isolated slab with 2 metal-atom layers built from bulk ferroelectric Pca21 Hf₀.₅Zr₀.₅O₂ in the (111) orientation, polar axis along c, alternating Hf and Zr planes, 1 OH⁻ adsorbed on the positive surface and 1 H⁺ on the negative surface per 45 Å² cell by PBEsol on r2SCAN+rVV10 geometries (remark: not checked against measurements; sensitive to the arrangement of H) → vacuum level difference between the polar faces (positive minus negative) 0.37 eV
a free-standing (010) film of 6 cation layers cut from monoclinic (P21/c) ZrO2, with 2 × (O replaced by 2 F) on each face per 27 Å² cell by r2SCAN+rVV10 (remark: not checked against measurements) → mean Bader charge of the cations in cation layer 1, counted inward from the surface and averaged over the two faces 2.76 e, mean Bader charge of the cations in cation layer 2, counted inward from the surface and averaged over the two faces 2.67 e, mean Bader charge of the cations in cation layer 3, counted inward from the surface and averaged over the two faces 2.67 e
the reaction CH3OH* → CH3O* + H* on Mo(110) precovered with 6.2 Br per nm², 1.12 nm² cell by harmonic transition-state theory on r2SCAN+rVV10//rev-vdW-DF2 (remark: the same calculation in rev-vdW-DF2 missed its lab check on clean surfaces' barriers; any barrier to entering the layer is left out) → common logarithm of the reaction probability per surface collision from the gas phase at 300 °C, layer blocking not included 0.0
H adsorbed on free-standing single-layer GaSe by dielectric-dependent range-separated hybrid r2SCAN → lowest-energy charge state for a mid-gap Fermi level 1 e, stable charge state, max. 1 e, q_min (stable charge states) -1 e
third transition state in the aqueous cleavage of the Si-N bond of Si(NH2)2F-NHSiH3 (a cluster model of silicon nitride) by HF with HCl, 3 further explicit waters, etchant at 1 mol/L, its parts already together, associative path; at this point: Si-O forms by ωB97M-V/SMD//B3LYP-D4 → Wiberg bond index of the Si–N bond to the leaving group 0.53, IAO charge on the central Si atom 1.89 e, partial charge on the leaving nitrogen from intrinsic atomic orbital analysis -0.94 e, forming-bond Si–O Wiberg index 0.09
α-cristobalite SiO2(101) with 4.9 single silanols per nm², reaction O-SiMe3* + ZrCp(NMe2)3 → O-Zr(C5H5)(NMe2)2* + SiMe3(NMe2) (inhibitor's displacement; following O-H* + SiMe3(NMe2) → O-SiMe3* + HNMe2; the grafted Si is bonded to one O of the surface), 1.63 nm² cell by r2SCAN+rVV10 → ΔZPE‡ (transition state minus adsorbed state) -0.04 eV, difference in zero-point energy between the transition state and the separated reactants -0.04 eV, change in the pre-reaction adsorption energy on including ZPE 0.00 eV, change in the reaction energy on including ZPE, for separated reactants going to separated products 0.00 eV
interstitially incorporated O₂ molecule in underdense amorphous InGaZnO₄ (density 5.53 g cm⁻³), site: beside a void, species at charge 0: triplet O₂, metal bonds: none for one O and Zn at 2.28 Å for the other, Fermi level: CBM, reference: O₂ gas by DFT (r2SCAN) (remark: a learned potential made the glass; not checked against measurements, and a related check on crystals missed; without dispersion; one site in one model) → E^f (q = 0) 0.16 eV, E^f (q = -1) -0.31 eV, E^f (q = -2) -0.38 eV
SiH₃OC(CH₃)(CHC(CH₃)(O))* → SiH₃* + acac* on Ir(111), acac: acetylacetonate by harmonic transition-state theory on optB88-vdW//rev-vdW-DF2 (remark: the same calculation in rev-vdW-DF2 missed its lab check on barriers; a lower, chelated state may have been missed; the path may rise further; the barrier may be far too high, as the path may not begin at the reactant's lowest pose; it probably has a faster way to split; only an estimate, as no saddle converged; further bonds break past the saddle) → log10 of the forward rate coefficient in s⁻¹ at 200 °C 7.3, log10 of the forward rate coefficient in s⁻¹ at 300 °C 8.4, log10 of the forward rate coefficient in s⁻¹ at 400 °C 9.2
the reaction 5/3 WSi2(s) + W(CH3)6(g) → 10/3 SiC(s) + 8/3 WC(s) + 9 H2(g) by rev-vdW-DF2 (remark: this method missed its lab check, putting depositions too far uphill) → electronic energy of reaction -2.71 eV, Gibbs free energy change at 200 °C for gaseous reactants and products each at 1 bar -8.37 eV, Gibbs free energy change at 300 °C for gaseous reactants and products each at 1 bar -9.20 eV, Gibbs free energy change at 400 °C for gaseous reactants and products each at 1 bar -10.04 eV
reaction H2* + Cl* → HCl* + H* on Si-terminated MnP-type RhSi(011) (axes b < a < c) by rev-vdW-DF2 (remark: this method missed its lab check) → activation energy relative to the separately adsorbed reactants 1.01 eV
Si (elemental silicon), C at an interstitial site, charge 0, atom: C with 3 Si at 1.73 to 1.81 Å, part of the defect by HSE06 ΔSCF on r2SCAN geometries (remark: such values missed their lab check; one k-point can split like atoms by about 0.3 eV; r2SCAN's shift here is over 100% off that measured for like bonds) → C 1s BE shift referenced to the carbon-on-silicon defect with charge 0 -2.55 eV
the gas-phase dissociative electron attachment e⁻ + SnF(NH2) → SnF⁻ + NH2 by CCSD(T)//ωB97X-D3(BJ) (remark: not checked against measurements) → thermodynamic threshold energy at 0 K 2.25 eV